DFT results

With LDA, we obtain for B2 PdAl (Pm$\bar{3}$m, #221) a DOS within ~0.2 eV of E$_{F}$ of 0.310 states/eV per atom and a mean carrier speed at the Fermi energy of 10.00 10⁵ m/s.
With LDA, we obtain for a free-standing 2D crystal of ScGeBiSe$_{4}$ (remark: doubtful) an E$_{vac}$ − E$_{CBM}$ of 5.5 eV.
With GW (G0W0 from LDA), we obtain for BaAlSiH (P3m1) (-0.8% biaxial strain in the (0001) plane) a calculated smallest direct gap of 1.444 eV.
Calculations on ordered Al$_{0.75}$In$_{0.25}$As (P$\bar{4}$3m, #215) with HSE06@PBE yield a calculated smallest direct gap of 2.074 eV.
With PET-OMat-S+D3(BJ) (machine-learned potential), we obtain for Cd$_{3}$Zn$_{3}$STe$_{5}$ (P3m1, #156) (remark: without LO-TO splitting) a top zone-centre optical mode of 277 1/cm.
With EAM (force field), we obtain for TiWAl$_{10}$ (P312, #149) (remark: without LO-TO splitting) a top zone-centre optical mode of 285 1/cm.
With r2SCAN, we obtain for scandium aluminate (ScAlO$_{3}$) (Cm, #8) (uniaxial strain ∥ [100]: -2.4%) a calculated band gap of 3.7 eV.
With PET-OMAD-S (machine-learned potential), we obtain for Ni$_{6}$MgAlC$_{2}$ (P4/mmm, #123) ((001) biaxial strain, ε = -1.5%) an average volume per atom of 10 Å^3/atom.
Calculations on Co$_{2}$PtNi$_{5}$ (P4/mmm, #123) with PBEsol yield a formation energy from the elements of 0.0 eV/atom.
Calculations on Al$_{3}$PAsSb (P3m1, #156) with PBEsol yield a Debye temperature derived from elastic moduli of 367.2 K.
Calculations on Nb$_{2}$W$_{3}$ (Fmmm, #69) ((001) biaxial strain, ε = +1.5%) with PET-MAD-S 1.6 (machine-learned potential) yield an E$_{strain}$ of 7.133 meV per atom and a mean in-plane normal stress in the tension-positive convention of 4.429 GPa.
With PBEsol, we obtain for Au$_{3}$InSb (P2/m, #10) (uniaxial strain ∥ [001]: -1.5%) a longest In–X distance (X = first-shell neighbor) of 3.497 angstrom and an avg. transverse strain ε$_{T}$ of 0.595 %.